Simulation summary

- SiO2-covered Si(001) strained by 1.5% in biaxial compression, Si atom (bonded to 4 Si at 2.34 to 2.56 Å; 2.1 Å from the defect's centre; 6.3 Å into the Si from the interface) at a Si vacancy (charge -2; 7.7 Å into the Si from the interface) in a stack: HSE06 ΔSCF (remark: atoms' shifts narrowly missed their lab check; one small model of the interface; the frozen core made Si's shifts 12% too large in test molecules) change in the same atom's Si 2p binding energy on introducing the defect -0.99 eV
- HfO2/SiO2 on (001) Si0.75Ge0.25 coherently strained to silicon, Si atom (bonded to 1 H at 1.47 Å, 2 Si at 2.34 to 2.35 Å and 1 Ge at 2.39 Å; bonded to the added H; 1.5 Å into the Si0.75Ge0.25 from the Si0.75Ge0.25/SiO2 interface at the channel's upper face) at a Si vacancy with added 4 H (charge 0; 3.0 Å into the Si0.75Ge0.25 from the Si0.75Ge0.25/SiO2 interface at the channel's upper face) in a stack: PBEsol ΔSCF on HSE06 geometries (remark: atoms' shifts narrowly missed their lab check; one small model of the interface; the alloy is an ordered stand-in; the frozen core made Si's shifts 12% too large in test molecules) change in the same atom's Si 2p binding energy on introducing the defect -0.10 eV, initial-state contribution to the Si 2p core-level shift relative to the same atom without the defect -0.32 eV, core-hole screening contribution to the Si 2p shift with respect to the same atom in the absence of the defect 0.22 eV
- SiO2 on 4H-SiC(1-100), Si atom (bonded to 3 C at 1.89 to 1.95 Å and 1 Si at 2.51 Å; 1.5 Å from the defect's centre; 1.1 Å into the 4H-SiC from the interface) at an O vacancy (charge 0; 0.3 Å into the amorphous SiO2 from the interface) in a stack: PBEsol ΔSCF on HSE06 geometries (remark: atoms' shifts narrowly missed their lab check; one small model of the interface; the frozen core made Si's shifts 12% too large in test molecules) Si 2p BE shift (reference: mean peak position inside defect-free 4H-SiC) 0.05 eV, initial-state contribution to the Si 2p core-level shift relative to the mean line position inside defect-free 4H-SiC 0.14 eV, Si 2p final-state shift with respect to the mean line in the interior of pristine 4H-SiC -0.09 eV
- Si4O5N2/Si(001), Si atom (bonded to 1 H at 1.50 Å and 3 Si at 2.32 to 2.36 Å; 4.6 Å from the defect's centre; 0.9 Å into the Si from the interface) at interstitial H (charge +1; 1.3 Å into the Si from the interface) in a stack: PBEsol ΔSCF on HSE06 geometries (remark: atoms' shifts narrowly missed their lab check; one small model of the interface; the frozen core made Si's shifts 12% too large in test molecules) ΔEB(Si 2p) referenced to the mean EB inside the Si without the defect 0.15 eV, initial-state component of the Si 2p binding-energy shift, referenced to the average peak position inside the pristine silicon -0.12 eV, Si 2p BE shift due to core-hole screening, relative to the mean line inside the Si in the absence of the defect 0.27 eV